DFT results

1. amorphous InGaZnO<sub>4</sub> cooled from the melt at 270 K/ps, Zn atom (bonded to 4 O and 1 H; to 4 O without the defect; 2.10 Å from the defect) at interstitial H (charge -1; as H on metal; nearest metals Zn at 1.7 Å, In at 2.0 Å, Zn at 2.1 Å, Ga at 2.7 Å and Ga at 3.4 Å): LAK on r²SCAN geometries (remark: such values missed their lab check; a learned potential made the glass; usually not the lowest form at this charge) quadrupole coupling C_Q of ⁶⁷Zn -23.7 MHz